Simulation summary

DFT (r2SCAN) gives Sc19BaAs13S7 [Pmmm, #47] a net spin moment of 0.00 μ_B/atom.
DFT (r2SCAN) predicts that TiCoGe [Pnma] has a net spin moment of 0.28 μ_B/atom.